Calculated properties

NiSi (space group Pnma), He migration by the interstitial mechanism, on the way He takes a site of Si and pushes that atom out, in the slowest direction, along [100] by r2SCAN + harmonic transition-state theory (remark: not checked against measurements; most of the impurity would be trapped at vacancies, so a measured diffusivity would be lower) => log₁₀ D (D in m²/s) at 100 °C -19.5, log₁₀ D (D in m²/s) at 400 °C -13.5, log₁₀ D (D in m²/s) at 800 °C -10.7, activation energy for diffusion from the Arrhenius slope at 400 °C 1.00 eV, common logarithm of the diffusion frequency factor D₀ in m²/s at 400 °C -6.0